First-principles data

TM gives the (11-20) surface of LaYBi2 (space group R-3m) (9.1 Å film) a calculated band gap of 0.00 eV.
PET-MAD-S 1.6 (machine-learned potential) gives the (110) surface of Ba2ZnIn (space group Fm-3m) (5.8 Å film) a surface energy of 0.44 J/m².
DFT-r2SCAN predicts that Fe4PdNi5 (space group Pmmm) has an energy of formation of -0.09 eV per atom.
sX-LDA gives rhombohedral GaZnAsS (space group R3m) a calculated smallest direct gap of 1.538 eV.
r2SCAN+SOC gives Cd substituting for Al (next to 8 Al, 2 Sc and 2 Ti) in ScTiAl6 (space group P4/mmm) (1 in 24) (remark: doubtful: it includes the strain energy of another functional's geometry) a substitution energy of 0.48 eV.
r2SCAN+SOC predicts that MoPt (space group P4/mmm) has a volume of 15.1 Å³ per atom.
DFT-HSE06 predicts that tetragonal SnTiZr(100) surface (space group P4/nmm) (9.9 Å thick film) has a calculated band gap of 0.00 eV.
DFT-r2SCAN predicts that the neutral Al vacancy (12-fold site) in orthorhombic Al8Cu4Zr (space group Immm) (26 atoms per supercell, pure elements as reference) has a defect formation energy of 0.28 eV.